{"formula": "alumotantite (AlTaO4)", "xc": "HSE06", "calculated minimum direct band gap [eV]": 5.03}
{"formula": "Tl2Ti2O5", "sg": "C2/m, No. 12", "xc": "HSE06", "calculated minimum direct band gap [eV]": 3.34, "calculated band gap in the presence of spin-orbit coupling [eV]": 3.19}
{"formula": "AgCdF3", "sg": "Pnma", "xc": "r2SCAN", "calculated minimum direct band gap [eV]": 1.49}
{"formula": "Tb2OSeF2", "sg": "P63/m", "xc": "HSE06", "remark": "4f levels left out", "calculated minimum direct band gap [eV]": 3.83}
{"formula": "Li3Cu(SO4)2·2H2O", "sg": "P1, No. 1", "xc": "HSE06", "calculated minimum direct band gap [eV]": 4.53}
{"formula": "Al5Cr2V5O18", "sg": "P-3", "xc": "HSE06", "calculated minimum direct band gap [eV]": 2.68, "calculated density [g/cm^3]": 4.63, "energy above the convex hull of competing phases [meV atom⁻¹]": 24}
{"formula": "Sc2GaAlO6", "sg": "R3m, No. 160", "xc": "HSE06+D3", "calculated minimum direct band gap [eV]": 5.24, "calculated band gap in the presence of spin-orbit coupling [eV]": 5.24, "calculated density [g/cm^3]": 4.49, "energy above the convex hull of competing phases [meV atom⁻¹]": 49}
{"formula": "GeV2O4(OH)2", "sg": "Pnma, No. 62", "xc": "r2SCAN", "calculated minimum direct band gap [eV]": 0.72}
{"formula": "GeSiO4", "sg": "C2221, No. 20", "xc": "r2SCANh", "calculated minimum direct band gap [eV]": 6.24, "calculated density [g/cm^3]": 3.17, "energy above the convex hull of competing phases [meV atom⁻¹]": 49}
{"formula": "YAP (YAlO3)", "xc": "SCAN", "calculated minimum direct band gap [eV]": 6.29}
{"formula": "Cu3VTe3Se", "sg": "R3m", "xc": "HSE06", "calculated minimum direct band gap [eV]": 1.46, "calculated band gap in the presence of spin-orbit coupling [eV]": 0.99}
{"formula": "LaCuTe2", "sg": "P21/c", "xc": "r2SCAN+rVV10", "calculated minimum direct band gap [eV]": 0.85}